Q: What does PW6B95-D3(BJ)//ωB97X-D3(BJ) give for the gas-phase ligand exchange Ir(acac)(cod) + BCl3 → Ir(cod)Cl + BCl2OC(CH3)(CHC(CH3)(O)) (acac: acetylacetonate, cod: 1,5-cyclooctadiene) (remark: not checked against measurements)?
A: The ΔH_rxn at 298 K is -32.3 kJ mol⁻¹.

Q: What does r2SCAN-D4//ωB97X-D3(BJ) give for the vapor-phase reaction between Cu(dmap)2 and a free H atom that yields Cu(CH3N(CH3)CH2C(CH3)O)(dmap) and H2 (dmap: 1-dimethylamino-2-propoxide) (remark: the same calculation in ωB97M-V missed its lab check on transition metals' reaction enthalpies)?
A: The ΔH_rxn at 298 K is -129.7 kJ mol⁻¹.

Q: What does r2SCAN-D4//ωB97X-D3(BJ) give for the gas-phase reaction CoCp2 + Si(OCH3)(OSiH3)3 → Co(CH3O)Cp + Si(OSiH3)3(cyclo[CHCHCHCHCH]) (second reactant: a molecular model of a methoxy group; surface modeled: silica) (remark: not checked against measurements)?
A: The ΔH_rxn at 298 K is 212.3 kJ mol⁻¹.

Q: What does ωB97M-V//ωB97X-D3(BJ) give for gas-phase ligand exchange between WO(CH3)3Cl and Al(CH3)3 to form WO(CH3)4 and Al(CH3)2Cl (remark: not checked against measurements)?
A: The ΔH_rxn at 298 K is -10.2 kJ mol⁻¹, the reaction free energy ΔG at 100 °C and 1 bar is -13.0 kJ mol⁻¹, the reaction free energy ΔG at 200 °C and 1 bar is -13.7 kJ mol⁻¹, the reaction free energy ΔG at 300 °C and 1 bar is -14.4 kJ mol⁻¹ and the reaction free energy ΔG at 400 °C and 1 bar is -15.1 kJ mol⁻¹.

Q: What does PBE0-D3(BJ)//ωB97X-D3(BJ) give for the gas-phase EtCp protonolysis (EtCp)Rh(CO)2 + HCl → RhCl(CO)2 + EtCpH (EtCpH: 1-ethylcyclopentadiene) (remark: the same calculation in ωB97M-V missed its lab check on transition metals' reaction enthalpies)?
A: The ΔH_rxn at 298 K is 98.3 kJ mol⁻¹.

Task: estimate the r2SCAN-D4//ωB97X-D3(BJ) result for the gas-phase oxidative addition Rh(EtCp)(CO) + H2O → RhH(EtCp)(OH)(CO) (remark: the same calculation in ωB97M-V missed its lab check on transition metals' reaction enthalpies).
Answer: ΔH_rxn at 298 K -76.5 kJ mol⁻¹

Task: estimate the PW6B95-D3(BJ)//ωB97X-D3(BJ) result for the gas-phase abstraction MoHCp(CO)3 + O → MoCp(CO)3 + OH (remark: the same calculation in ωB97M-V missed its lab check on transition metals' reaction enthalpies).
Answer: ΔH_rxn at 298 K -144.7 kJ mol⁻¹

Q: What does r2SCAN-D4//ωB97X-D3(BJ) give for the gas-phase ligand exchange Ti(N(CH3)2)2Cl2 + Si2H6 → TiH(N(CH3)2)Cl2 + CH3N(CH3)SiH2SiH3 (remark: not checked against measurements)?
A: The ΔH_rxn at 298 K is 99.1 kJ mol⁻¹.

Task: estimate the PBE0-D3(BJ)//ωB97X-D3(BJ) result for gas-phase ligand exchange between HfCl4 and GeH4 to form HfHCl3 and GeH3Cl (remark: not checked against measurements).
Answer: ΔH_rxn at 298 K 133.3 kJ mol⁻¹

Task: estimate the ωB97M-V//ωB97X-D3(BJ) result for the gas-phase addition MoO2(acac)2 + BCl3 → MoO(BCl2O)(acac)2Cl (acac: acetylacetonate) (remark: not checked against measurements).
Answer: ΔH_rxn at 298 K -26.6 kJ mol⁻¹, reaction free energy ΔG at 100 °C and 1 bar 43.6 kJ mol⁻¹, reaction free energy ΔG at 200 °C and 1 bar 63.3 kJ mol⁻¹, reaction free energy ΔG at 300 °C and 1 bar 83.0 kJ mol⁻¹ and reaction free energy ΔG at 400 °C and 1 bar 102.7 kJ mol⁻¹

Task: estimate the ωB97M-V//ωB97X-D3(BJ) result for the insertion MoI4(g) + SiH2(g) → Mo(SiH2I)I3(g) (remark: this method missed its lab check on transition metals' reaction enthalpies; the bond is only partly broken in the product).
Answer: ΔH_rxn at 298 K -207.4 kJ mol⁻¹, reaction free energy ΔG at 100 °C and 1 bar -153.7 kJ mol⁻¹, reaction free energy ΔG at 200 °C and 1 bar -138.9 kJ mol⁻¹, reaction free energy ΔG at 300 °C and 1 bar -124.3 kJ mol⁻¹ and reaction free energy ΔG at 400 °C and 1 bar -109.8 kJ mol⁻¹

Q: What does PW6B95-D3(BJ)//ωB97X-D3(BJ) give for gas-phase ligand exchange between SiBr4 and Al(C2H5)3 to form SiBr3CH2CH3 and Al(C2H5)2Br (remark: not checked against measurements)?
A: The ΔH_rxn at 298 K is -123.5 kJ mol⁻¹.